Simulation summary

vanadium(IV) selenide (Cmce, No. 64), sheet, 4-layer by PBEsol+DMFT → largest lasting moment of a d shell in the paramagnet 0.664 μB, largest instantaneous moment of a d shell 1.891 μB, mass enhancement of the quasiparticles 1.713
CaTi2N3 (calcium titanium nitride) (Immm, No. 71) by PBEsol+DMFT → largest lasting moment of a d shell in the paramagnet 0.103 μB, largest instantaneous moment of a d shell 1.383 μB, mass enhancement of the quasiparticles 1.137
germanium-I, Mo_Ge, site fraction 1/54 by PBEsol+DMFT → largest lasting moment of a d shell in the paramagnet 2.043 μB, largest instantaneous moment of a d shell 2.541 μB
VPt3 intermetallic, (001) film, film thickness ca. 9 Å, {0001} surface in the underlying hexagonal setting, Ni substitution at the outermost Pt positions by PBEsol+DMFT → largest lasting moment of a d shell in the paramagnet 1.081 μB, largest instantaneous moment of a d shell 2.245 μB, mass enhancement of the quasiparticles 1.717
MnFe4Pt4Ni intermetallic (P4mm, No. 99) by PBEsol+DMFT (remark: not the ground state) → largest lasting moment of a d shell in the paramagnet 3.725 μB, largest instantaneous moment of a d shell 3.855 μB
hafnium triselenide (P2_1/m, No. 11), Nb_Hf, site fraction 1/8 by PBEsol+DMFT → largest lasting moment of a d shell in the paramagnet 0.140 μB, largest instantaneous moment of a d shell 1.665 μB
L12 NbRu3, Zr_Nb, 11.1% Zr-doped by PBEsol+DMFT → largest lasting moment of a d shell in the paramagnet 0.170 μB, largest instantaneous moment of a d shell 1.705 μB
IrCo2 intermetallic (C2/m, No. 12), (001) surface, 11.6-Å-thick slab by PBEsol+DMFT → largest lasting moment of a d shell in the paramagnet 0.911 μB, largest instantaneous moment of a d shell 1.683 μB, mass enhancement of the quasiparticles 2.089
Nb6Mn7 intermetallic (R-3m, No. 166) by PBEsol+DMFT → largest lasting moment of a d shell in the paramagnet 0.619 μB, largest instantaneous moment of a d shell 2.120 μB, mass enhancement of the quasiparticles 1.520
MnBiS2Br (C2/m, No. 12), neutral Bi_S (3-fold site), 30 atoms per supercell by PBEsol+DMFT (remark: not the ground state) → largest lasting moment of a d shell in the paramagnet 4.832 μB, largest instantaneous moment of a d shell 4.849 μB
W2Fe3P (tungsten iron phosphide) (P6_3/mmc, No. 194) by PBEsol+DMFT → largest lasting moment of a d shell in the paramagnet 0.796 μB, largest instantaneous moment of a d shell 1.910 μB, mass enhancement of the quasiparticles 1.962
manganous oxide (P4_2/mmc, No. 131) by PBEsol+DMFT → largest lasting moment of a d shell in the paramagnet 4.736 μB, largest instantaneous moment of a d shell 4.764 μB